DFT results

Q: What does r2SCAN+rVV10 give for Cs3Cd2SnCl9 (#164)?
A: The electron density of states mass is 0.31 m_e, the effective density of conduction states at 300 K is 4.3e+18 per cm³, the distance to the next conduction band is 1.76 eV, the hole mass is 0.78 m_e, the hole density of states mass is 1.2 m_e and the effective density of valence states at 300 K is 3.5e+19 per cm³.

Q: What does DFT-r2SCAN give for Cs2PbPuO6 (C2/m)?
A: The electron density of states mass is 7.0 m_e, the effective density of conduction states at 300 K is 4.7e+20 per cm³, the distance to the next conduction band of its spin is 0.37 eV, the distance to the conduction bottom of the other spin is 0.15 eV, the hole mass is 12 m_e and the hole density of states mass is 10 m_e.